Computed values

[r²SCAN with HSE06 band edges] anosovite-type Ta₃N₅, Co_Ta, substitutional on Wyckoff letter c (multiplicity 4), nitrogen coordination number 6, mean neighbour distance 2.08 Å (remark: this method missed its lab check on levels): 0–0 transition energy for electron capture starting from charge state +3 = 1.17 eV, lattice reorganization energy λ (e⁻ capture, initial q = +3) = 0.78 eV, average phonon energy ⟨ħω⟩ for electron trapping at a defect of charge +3 = 59 meV, classical barrier for electron capture by multiphonon emission at a center of charge +3 = 0.05 eV
[r²SCAN with HSE06 band edges] normal spinel MgAl₂O₄, Si_O (remark: an unsure finite-size correction): ZPL (h⁺ capture at q = +3) = 3.99 eV, Franck–Condon relaxation energy on hole trapping by the +3 charge state = 1.98 eV, average phonon energy ⟨ħω⟩ for hole trapping at a defect of charge +3 = 61 meV, S (Huang–Rhys, lower bound) for h⁺ capture at q = +3 = 32.5, classical hole capture barrier from the configuration coordinate diagram (initial charge +3) = 0.51 eV, PL FWHM (300 K, hole capture, initial charge +3) = 0.90 eV
[DD-RSH-CAM] zinc-blende ZnS [F-43m], Bi on S's site (remark: this method missed its lab check on levels): ZPL (h⁺ capture at q = -1) = 2.25 eV, Franck–Condon relaxation energy on hole trapping by the -1 charge state = 0.43 eV, average phonon energy ⟨ħω⟩ for hole trapping at a defect of charge -1 = 28 meV, S (Huang–Rhys, lower bound) for h⁺ capture at q = -1 = 15.1, classical hole capture barrier from the configuration coordinate diagram (initial charge -1) = 1.94 eV, luminescence band maximum for radiative capture of a hole by the defect with charge -1 = 1.82 eV
[hybrid DFT (HSE06)] Ga3AlP4 [P-43m], Bi on Ga's site, an ordered alloy: 0–0 transition energy for electron capture starting from charge state +1 = 1.17 eV, lattice reorganization energy λ (e⁻ capture, initial q = +1) = 0.17 eV, average phonon energy ⟨ħω⟩ for electron trapping at a defect of charge +1 = 42 meV, lower bound on the Huang–Rhys factor S for electron capture in charge state +1 = 3.9, classical barrier for electron capture by multiphonon emission at a center of charge +1 = 1.53 eV, Eem (radiative e⁻ capture, initial charge +1) = 1.01 eV
[DD-RSH-CAM] rutile GeO₂, Sc_Ge (remark: a charge may not be stable; this method missed its lab check on levels): 0–0 transition energy for electron capture starting from charge state 0 = 3.77 eV, lattice reorganization energy λ (e⁻ capture, initial q = 0) = 1.54 eV, average phonon energy ⟨ħω⟩ for electron trapping at a defect of charge 0 = 62 meV, lower bound on the Huang–Rhys factor S for electron capture in charge state 0 = 25.0, classical barrier for electron capture by multiphonon emission at a center of charge 0 = 0.81 eV, Eem (radiative e⁻ capture, initial charge 0) = 2.23 eV
[r²SCAN+rVV10 with HSE06 band edges] Al2SbAs [P-4m2], interstitial Fe, an ordered alloy (remark: a lower state may be missing): ZPL (h⁺ capture at q = 0) = 1.12 eV, Franck–Condon relaxation energy on hole trapping by the 0 charge state = 0.17 eV, average phonon energy ⟨ħω⟩ for hole trapping at a defect of charge 0 = 33 meV, S (Huang–Rhys, lower bound) for h⁺ capture at q = 0 = 5.0, classical hole capture barrier from the configuration coordinate diagram (initial charge 0) = 1.38 eV, PL FWHM (300 K, hole capture, initial charge 0) = 0.23 eV
[DD-RSH-CAM] Zn₄SeS₃ [P4̄3m, No. 215], Pᵢ, atomically ordered alloy (remark: a lower state may be missing; this method missed its lab check on levels): 0–0 transition energy for electron capture starting from charge state +1 = 2.05 eV, lattice reorganization energy λ (e⁻ capture, initial q = +1) = 2.03 eV
[r²SCAN with HSE06 band edges] ZrSiO₄ [I4₁/amd, No. 141], Ru_Si: 0–0 transition energy for electron capture starting from charge state +1 = 3.80 eV, lattice reorganization energy λ (e⁻ capture, initial q = +1) = 0.83 eV, average phonon energy ⟨ħω⟩ for electron trapping at a defect of charge +1 = 77 meV, lower bound on the Huang–Rhys factor S for electron capture in charge state +1 = 10.7, classical barrier for electron capture by multiphonon emission at a center of charge +1 = 2.69 eV, luminescence band width at 300 K for capture of an electron by the defect with charge +1 = 0.62 eV
[hybrid DFT (HSE06)] cadmoselite (CdSe), Nb_Cd: 0–0 transition energy for electron capture starting from charge state +2 = 0.99 eV, lattice reorganization energy λ (e⁻ capture, initial q = +2) = 0.30 eV, average phonon energy ⟨ħω⟩ for electron trapping at a defect of charge +2 = 23 meV, lower bound on the Huang–Rhys factor S for electron capture in charge state +2 = 13.0, classical barrier for electron capture by multiphonon emission at a center of charge +2 = 0.39 eV, Eem (radiative e⁻ capture, initial charge +2) = 0.69 eV
[DD-RSH-CAM] zircon-type HfSiO₄, Ptᵢ (remark: a lower state may be missing; this method missed its lab check on levels): 0–0 transition energy for electron capture starting from charge state +1 = 4.58 eV, lattice reorganization energy λ (e⁻ capture, initial q = +1) = 1.70 eV, average phonon energy ⟨ħω⟩ for electron trapping at a defect of charge +1 = 64 meV, lower bound on the Huang–Rhys factor S for electron capture in charge state +1 = 26.4, classical barrier for electron capture by multiphonon emission at a center of charge +1 = 1.22 eV, Eem (radiative e⁻ capture, initial charge +1) = 2.88 eV
[DD-RSH-CAM] ZnSe, Sr_Zn (remark: not converged with the cell's size): 0–0 transition energy for electron capture starting from charge state +1 = 2.53 eV, lattice reorganization energy λ (e⁻ capture, initial q = +1) = 0.66 eV, average phonon energy ⟨ħω⟩ for electron trapping at a defect of charge +1 = 18 meV, classical barrier for electron capture by multiphonon emission at a center of charge +1 = 1.33 eV, Eem (radiative e⁻ capture, initial charge +1) = 1.87 eV, luminescence band width at 300 K for capture of an electron by the defect with charge +1 = 0.44 eV
[hybrid DFT (HSE06)] zinc-blende GeSi, Li_Si (remark: may be too deep): ZPL (h⁺ capture at q = -2) = 0.68 eV
[r²SCAN with HSE06 band edges + a polaron self-interaction correction] GaAl₃P₄ [P4̄3m, No. 215], K_Ga, atomically ordered alloy (remark: a charge may not be stable): 0–0 transition energy for electron capture starting from charge state -1 = 0.84 eV, lattice reorganization energy λ (e⁻ capture, initial q = -1) = 0.19 eV, average phonon energy ⟨ħω⟩ for electron trapping at a defect of charge -1 = 42 meV, lower bound on the Huang–Rhys factor S for electron capture in charge state -1 = 4.7, classical barrier for electron capture by multiphonon emission at a center of charge -1 = 0.54 eV, luminescence band width at 300 K for capture of an electron by the defect with charge -1 = 0.26 eV
[hybrid DFT (HSE06)] Ga₇AlAs₈ [F4̄3m, No. 216], Znᵢ, atomically ordered alloy (remark: a lower state may be missing; a charge may not be stable; this method missed its lab check on levels): ZPL (h⁺ capture at q = +1) = 1.07 eV, Franck–Condon relaxation energy on hole trapping by the +1 charge state = 0.52 eV, luminescence band maximum for radiative capture of a hole by the defect with charge +1 = 0.55 eV, PL FWHM (300 K, hole capture, initial charge +1) = 0.39 eV
[hybrid DFT (HSE06)] stibnite (Sb₂S₃), vanadium replacing antimony, substitutional on Wyckoff letter c (multiplicity 4), sulfur coordination number 5, mean neighbour distance 2.70 Å (remark: this method missed its lab check on levels): ZPL (h⁺ capture at q = -1) = 0.93 eV, Franck–Condon relaxation energy on hole trapping by the -1 charge state = 0.40 eV, average phonon energy ⟨ħω⟩ for hole trapping at a defect of charge -1 = 31 meV, S (Huang–Rhys, lower bound) for h⁺ capture at q = -1 = 13.0, classical hole capture barrier from the configuration coordinate diagram (initial charge -1) = 0.17 eV, luminescence band maximum for radiative capture of a hole by the defect with charge -1 = 0.52 eV
[DD-RSH-CAM] Mg₃CdTe₄ [P4̄3m, No. 215], Si_Te, atomically ordered alloy: ZPL (h⁺ capture at q = -1) = 1.72 eV, Franck–Condon relaxation energy on hole trapping by the -1 charge state = 0.48 eV, average phonon energy ⟨ħω⟩ for hole trapping at a defect of charge -1 = 25 meV, S (Huang–Rhys, lower bound) for h⁺ capture at q = -1 = 19.2, classical hole capture barrier from the configuration coordinate diagram (initial charge -1) = 0.79 eV, luminescence band maximum for radiative capture of a hole by the defect with charge -1 = 1.23 eV